Relaxed structures from a DFT study of N on C's site next to S on C's site in SiC (P63mc)

They can include metastable forms and reference structures, such as a clean host or a free molecule. Learned potentials proposed many of the starting structures, and made any amorphous part.

A periodic cell (C198NSSi200, net moment 1 μB), relaxed in r2SCAN:
400
Lattice="15.3894 0 0 -7.6947 13.3276 0 0 0 20.1543" pbc="T T T"
Si -0.001 0.001 0.002
Si 3.078 0 0
Si 12.31 0.001 0
Si 1.537 2.667 0.001
Si 13.848 2.666 0
Si -3.079 5.331 -0.001
Si -0.002 5.332 0.001
Si -4.617 7.997 0
Si -1.54 7.997 0.001
Si 1.537 7.998 0.001
Si 4.615 7.998 0.001
Si 7.695 7.997 0
Si -6.156 10.662 0.002
Si -3.078 10.662 0
Si 0 10.663 -0.001
Si 3.076 10.664 0
Si 6.155 10.663 0.002
C 0 0 1.889
C 3.077 -0.001 1.886
C 9.233 -0.001 1.884
C 12.31 0.001 1.888
C -1.54 2.666 1.889
C 1.537 2.667 1.887
C 4.616 2.666 1.884
C 7.696 2.665 1.883
C 10.773 2.666 1.884
C -3.078 5.331 1.888
C -0.001 5.332 1.89
C 3.074 5.334 1.881
C 6.155 5.332 1.884
C 9.237 5.333 1.88
C -4.616 7.997 1.888
C -1.54 7.997 1.889
C 1.537 7.997 1.89
C 4.615 7.998 1.887
C 7.695 7.998 1.886
C -6.156 10.662 1.889
C -3.078 10.662 1.888
C 0 10.663 1.888
C 3.077 10.663 1.889
C 6.155 10.663 1.889
C -1.539 13.324 1.88
Si -0.001 1.778 2.519
Si 3.076 1.776 2.517
Si 6.156 1.772 2.51
Si 9.236 1.776 2.517
Si 12.31 1.778 2.52
Si -1.54 4.443 2.52
Si 1.538 4.444 2.518
Si 4.611 4.446 2.51
Si 7.699 4.445 2.51
Si 10.772 4.442 2.518
Si -3.078 7.108 2.52
Si -0.001 7.109 2.521
Si 3.077 7.109 2.518
Si 6.155 7.11 2.517
Si 9.234 7.108 2.517
Si -4.617 9.774 2.52
Si -1.539 9.774 2.52
Si 1.538 9.775 2.52
Si 4.616 9.774 2.519
Si 7.694 9.774 2.519
Si -6.156 12.44 2.519
Si -3.078 12.439 2.517
Si 0 12.44 2.518
Si 3.076 12.44 2.52
Si 6.155 12.44 2.519
C -0.001 1.777 4.414
C 3.077 1.777 4.406
C 6.156 1.761 4.396
C 9.236 1.776 4.405
C 12.311 1.778 4.414
C -1.54 4.443 4.416
C 1.537 4.443 4.415
C 10.773 4.443 4.415
C 4.601 4.452 4.397
C 7.709 4.45 4.396
C -3.078 7.108 4.416
C -0.001 7.109 4.416
C 3.076 7.11 4.415
C 6.155 7.109 4.406
C 9.234 7.111 4.412
C -4.617 9.774 4.415
C -1.539 9.774 4.416
C 1.538 9.774 4.416
C 4.616 9.775 4.414
C 7.694 9.774 4.414
C -6.157 12.439 4.414
C -3.08 12.438 4.412
C 0 12.439 4.415
C 3.077 12.439 4.414
C 6.156 12.439 4.413
Si 0 0 5.036
Si 3.077 0.003 5.032
Si 9.234 0.004 5.039
Si 12.311 0.001 5.036
Si -1.54 2.665 5.037
Si 1.54 2.664 5.033
Si 4.634 2.676 5.019
Si 7.682 2.673 5.019
Si 10.77 2.664 5.039
Si -0.001 5.331 5.038
Si 3.075 5.333 5.032
Si 6.156 5.311 5.019
Si 9.235 5.333 5.031
Si 12.31 5.33 5.04
Si -4.618 7.997 5.037
Si -1.54 7.997 5.038
Si 1.539 7.998 5.038
Si 4.619 7.996 5.033
Si 7.692 7.996 5.032
Si -6.156 10.662 5.036
Si -3.079 10.663 5.037
Si 0.001 10.664 5.04
Si 3.078 10.663 5.037
Si 6.155 10.662 5.036
Si -1.54 13.326 5.031
C 0 -0.001 6.927
C 6.153 0.004 6.928
C 12.313 -0.001 6.925
C 4.571 2.64 6.913
C 7.743 2.638 6.909
C -1.539 2.664 6.926
C 1.532 2.665 6.926
C 10.777 2.665 6.931
C -3.079 5.331 6.93
C -0.001 5.332 6.928
C 3.08 5.33 6.933
C 9.229 5.332 6.928
C 6.155 5.383 6.913
C -4.617 7.996 6.929
C -1.54 7.997 6.928
C 1.538 7.997 6.928
C 4.614 8.003 6.926
C 7.697 8.004 6.925
C -6.156 10.663 6.926
C -3.077 10.662 6.929
C 0 10.663 6.93
C 3.079 10.663 6.926
C 6.156 10.663 6.927
C -4.622 13.323 6.925
C 1.542 13.324 6.931
Si 6.16 3.552 7.129
Si 1.538 0.888 7.554
Si 4.605 0.881 7.551
Si 7.701 0.883 7.563
Si 10.776 0.887 7.562
Si 13.85 0.887 7.557
Si 3.066 3.548 7.551
Si -0.005 3.554 7.553
Si 9.242 3.551 7.563
Si 12.315 3.552 7.562
Si -1.541 6.22 7.558
Si 1.536 6.222 7.556
Si 4.616 6.233 7.551
Si 7.695 6.234 7.551
Si 10.772 6.218 7.558
Si -3.078 8.885 7.558
Si -0.001 8.887 7.558
Si 3.076 8.89 7.553
Si 6.155 8.887 7.554
Si 9.236 8.888 7.552
Si -4.618 11.547 7.552
Si 1.543 11.549 7.562
Si -1.538 11.552 7.558
Si 4.617 11.552 7.557
Si 7.694 11.551 7.556
C 7.691 0.83 9.452
C 1.536 0.886 9.455
C 4.6 0.863 9.459
C 10.792 0.878 9.455
C 13.855 0.887 9.455
S 6.239 3.506 9.459
C -0.006 3.557 9.452
C 3.046 3.559 9.458
C 9.283 3.586 9.452
C 12.329 3.55 9.455
C -1.54 6.221 9.454
C 1.536 6.222 9.455
C 4.597 6.245 9.458
C 7.709 6.247 9.459
C 10.774 6.222 9.458
C -3.078 8.885 9.456
C -0.002 8.885 9.454
C 3.073 8.889 9.452
C 6.156 8.889 9.455
C 9.24 8.891 9.453
C -4.619 11.542 9.453
C -1.54 11.549 9.458
C 1.551 11.538 9.455
C 4.621 11.548 9.455
C 7.697 11.55 9.454
Si 4.432 2.564 10.149
Si -1.537 2.664 10.078
Si 1.506 2.661 10.081
Si 10.792 2.65 10.107
Si -3.075 5.325 10.076
Si -0.006 5.332 10.076
Si 3.064 5.339 10.087
Si 9.244 5.332 10.083
Si 6.151 5.542 10.149
Si -4.613 7.996 10.077
Si -1.539 7.997 10.077
Si 1.535 8.001 10.076
Si 4.605 8.028 10.081
Si 7.706 8.026 10.081
Si -6.156 10.662 10.077
Si -3.076 10.659 10.077
Si 0.007 10.663 10.076
Si 3.08 10.661 10.078
Si 6.156 10.667 10.079
Si -4.637 13.303 10.081
Si -1.535 13.318 10.083
Si 1.562 13.318 10.107
Si 4.625 13.323 10.08
Si 7.691 13.325 10.079
Si 8.218 2.363 10.353
C 6.175 0.03 11.974
C -1.52 2.662 11.968
C 1.535 2.665 11.971
C 4.59 2.665 11.992
C 10.853 2.69 11.991
C -3.076 5.337 11.966
C -0.003 5.332 11.967
C 3.069 5.336 11.971
C 9.218 5.3 11.974
C 6.143 5.355 11.992
C -1.541 7.998 11.967
C 1.537 7.999 11.967
C 4.616 8 11.971
C 7.697 8 11.972
C 10.769 7.991 11.968
C 3.09 10.648 11.968
C -6.153 10.661 11.968
C -3.075 10.669 11.968
C -0.004 10.657 11.966
C 6.161 10.66 11.97
C 1.558 13.246 11.991
C -7.69 13.324 11.97
C -4.618 13.325 11.972
C 4.624 13.324 11.973
N 7.567 2.739 12.069
Si 9.299 1.74 12.432
Si 0.001 1.773 12.602
Si 3.049 1.764 12.623
Si 6.118 1.789 12.629
Si 12.341 1.775 12.615
Si -1.541 4.439 12.598
Si 1.528 4.444 12.602
Si 10.793 4.439 12.609
Si 4.595 4.455 12.609
Si 7.665 4.47 12.629
Si -3.076 7.108 12.597
Si -0.003 7.11 12.598
Si 3.072 7.117 12.602
Si 6.152 7.14 12.623
Si 9.23 7.102 12.603
Si -4.616 9.773 12.6
Si -1.538 9.772 12.597
Si 1.541 9.777 12.598
Si 4.621 9.775 12.602
Si 7.698 9.778 12.604
Si -6.158 12.434 12.604
Si -3.074 12.446 12.603
Si 0.013 12.424 12.609
Si 3.095 12.414 12.615
Si 6.16 12.437 12.601
C 9.225 1.782 14.416
C 0 1.776 14.497
C 3.071 1.776 14.506
C 6.15 1.781 14.496
C 12.318 1.771 14.503
C -1.541 4.441 14.494
C 1.536 4.443 14.496
C 4.612 4.445 14.496
C 7.688 4.445 14.496
C 10.772 4.447 14.497
C -3.078 7.108 14.493
C -0.001 7.109 14.493
C 3.077 7.111 14.496
C 6.154 7.115 14.506
C 9.232 7.108 14.495
C -4.617 9.774 14.494
C -1.539 9.774 14.493
C 1.539 9.776 14.494
C 4.618 9.775 14.497
C 7.696 9.774 14.497
C -6.155 12.438 14.497
C -3.079 12.441 14.495
C -0.004 12.438 14.497
C 3.086 12.437 14.503
C 6.16 12.437 14.497
Si 0 -0.001 15.121
Si 9.235 0.014 15.091
Si 1.531 2.667 15.125
Si 4.61 2.669 15.125
Si 7.708 2.658 15.1
Si 10.761 2.658 15.091
Si 13.849 2.664 15.121
Si -3.078 5.331 15.118
Si -0.005 5.332 15.118
Si 3.071 5.335 15.121
Si 6.15 5.335 15.125
Si 9.237 5.333 15.121
Si -4.615 7.997 15.117
Si -1.54 7.997 15.117
Si 1.536 8 15.118
Si 4.612 8.003 15.125
Si 7.697 8.001 15.125
Si -6.155 10.662 15.12
Si -3.077 10.661 15.117
Si 0 10.662 15.118
Si 3.078 10.664 15.121
Si 6.157 10.663 15.121
Si -4.619 13.324 15.125
Si -1.539 13.324 15.121
Si 4.621 13.325 15.124
C 0 0 17.008
C 3.077 0 17.009
C 6.154 0.002 17.005
C 9.234 0.006 16.99
C 12.314 -0.001 17.011
C -1.539 2.666 17.008
C 1.537 2.667 17.01
C 4.615 2.667 17.007
C 7.696 2.665 16.992
C 10.768 2.663 16.99
C -3.078 5.332 17.005
C -0.002 5.332 17.005
C 3.076 5.332 17.006
C 6.154 5.332 17.007
C 9.232 5.332 17.005
C -4.617 7.997 17.004
C -1.54 7.997 17.005
C 1.537 7.998 17.005
C 4.615 7.998 17.01
C 7.695 7.998 17.009
C -6.156 10.662 17.007
C -3.079 10.663 17.004
C -0.001 10.663 17.005
C 3.078 10.662 17.008
C 6.156 10.662 17.008
Si 1.537 0.889 17.64
Si 4.616 0.888 17.638
Si 7.698 0.889 17.63
Si 10.771 0.889 17.63
Si 13.85 0.889 17.64
Si -0.003 3.556 17.639
Si 3.075 3.556 17.639
Si 6.158 3.553 17.632
Si 9.235 3.551 17.63
Si 12.307 3.552 17.63
Si -1.541 6.22 17.637
Si 1.535 6.222 17.636
Si 4.614 6.221 17.639
Si 7.695 6.221 17.638
Si 10.773 6.22 17.635
Si -3.078 8.885 17.636
Si -0.001 8.886 17.637
Si 3.075 8.887 17.639
Si 6.155 8.886 17.64
Si 9.235 8.886 17.639
Si -4.617 11.55 17.639
Si -1.539 11.55 17.635
Si 1.539 11.556 17.63
Si 4.616 11.551 17.64
Si 7.695 11.551 17.639
C 1.538 0.889 19.532
C 4.616 0.889 19.529
C 7.695 0.889 19.524
C 10.772 0.889 19.527
C 13.85 0.889 19.533
C -0.002 3.556 19.532
C 3.077 3.555 19.53
C 6.156 3.554 19.526
C 9.234 3.554 19.524
C 12.309 3.554 19.526
C -1.54 6.22 19.531
C 1.536 6.221 19.529
C 4.615 6.22 19.53
C 7.694 6.22 19.529
C 10.773 6.221 19.528
C -3.078 8.885 19.53
C -0.001 8.886 19.531
C 3.076 8.886 19.532
C 6.155 8.886 19.532
C 9.234 8.886 19.532
C -1.54 11.549 19.528
C -4.617 11.55 19.532
C 1.538 11.553 19.526
C 4.616 11.55 19.533
C 7.695 11.551 19.533
Si 6.156 -0.001 20.149
Si 9.235 5.331 20.149
Si 9.233 0.001 20.151
Si 4.617 2.666 20.152
Si 7.696 2.665 20.15
Si 10.772 2.666 20.151
Si 3.075 5.333 20.151
Si 6.155 5.331 20.152
